Simulation summary

## MgGa2Te2S2 in R-3m
r2SCAN+rVV10 results
mh* along the heaviest direction: 2.17 mₑ
splitting between the top two valence bands at the VBM: 0.00 eV
smallest splitting between the lowest and next conduction bands near the conduction band minimum: 0.55 eV
minimum splitting between the top two valence bands near the VBM: 0.00 eV
electron Fermi surface complexity factor: 8.0